DFT results

We ran DFT (PBE) on rock-salt NbC (0 0 1) (t_film = 9.0 Å) and found that its DOS within ~0.2 eV of EF is 0.393 states/eV per atom.

When a neutral vacancy on the zirconium sublattice (V_{Zr}) in ordered Zr0.5Ti0.5N [P4/mmm, tetragonal] (vs. pure elements, 32 atoms/cell) is calculated with DFT (PBE) (remark: doubtful: it includes the strain energy of another functional's geometry), the energy of formation is 3.3 eV.

We ran PET-OMat-S (machine-learned potential) on ordered Cd0.5Mg0.125Hg0.375S0.5Se0.5 [P3m1, trigonal] and found that its Hill-averaged shear modulus GH is 15.86 GPa, its isotropic Young's modulus in the Voigt–Reuss–Hill (VRH) scheme is 42.83 GPa, its elastic stiffness coefficient c11 is 69.25 GPa, its elastic stiffness coefficient c12 is 39.53 GPa, its elastic stiffness coefficient c13 is 32.47 GPa and its elastic stiffness coefficient c33 is 80.32 GPa.

We ran r2SCAN+D4 on a neutral vacancy on the bismuth sublattice (V_{Bi}) in hexagonal Na3Bi [P6_3/mmc, hexagonal] (24-site supercell, μ_Bi at the Bi-rich limit) (remark: doubtful: it includes the strain energy of another functional's geometry) and found that its energy of formation is 1.8 eV.

We ran HSE06 hybrid DFT on VS2O8 [R3, rhombohedral] (remark: doubtful) and found that its calculated widest DOS gap near the Fermi level EF is 1.159 eV.

We ran DFT (PBE) on TiGeO4 [Cmmm, orthorhombic] and found that its electron band mass is 0.53 mₑ.

When an antimony substitutional on tellurium (Sb_{Te}) in ordered CdSe0.75Te0.25 [P4/mmm, tetragonal] (1 of 4 replaced) is calculated with MACE-MPA-0 (machine-learned potential), the ΔE_sub is 0.9 eV.

Experiment gives YB4 (phase not stated) a work function of 3.45 eV (1890 K, effective work function, approximate, thermionic emission). We ran DFT (PBE) on a (1 0 0) slab of yttrium boride YB4 [P4/mbm, tetragonal] (t_film = 3.5 Å) and found that its work function φ is 3.5 eV.

When the (11-20) surface of PbSbAsO6 [P312] (5.2 Å film) is calculated with r2SCAN meta-GGA (remark: doubtful: it includes the strain energy of another functional's geometry), the surface energy per unit area is 0.7 J/m^2.

We ran r2SCAN meta-GGA on As substituting for Ge (site 3 of 6) in SiGe [P3m1] (1 in 18) (remark: doubtful: it includes the strain energy of another functional's geometry) and found that its ΔE_sub is 0.6 eV.

When a niobium substitutional on tungsten (Nb_{W}) in tetragonal WO3 [P4/ncc, tetragonal] (1 of 8 replaced) is calculated with DFT (PBEsol) (remark: doubtful), the ΔE_sub is 0.3 eV.

We ran DFT (PBE) on NbMo2 [P-3m1] and found that its volume is 16 Å3/atom.